Computed values

BaClO$_4$Tc (space group #12) by r²SCAN => Tc–O nearest-neighbor distance 1.70 Å, Ba–O nearest-neighbor distance 2.74 Å, Ba–Cl nearest-neighbor distance 2.99 Å
Ir$_5$MgTi$_4$ (space group #123) by r²SCAN => Ti–Ir nearest-neighbor distance 2.58 Å, Mg–Ir nearest-neighbor distance 2.76 Å
F$_6$KNaPb$_2$ (space group #14) by r²SCAN => Na–F nearest-neighbor distance 2.27 Å, Pb–F nearest-neighbor distance 2.38 Å, K–F nearest-neighbor distance 2.58 Å
Co$_6$In$_5$Zn (space group #65) by r²SCAN => Co–Zn nearest-neighbor distance 2.62 Å, Co–In nearest-neighbor distance 2.63 Å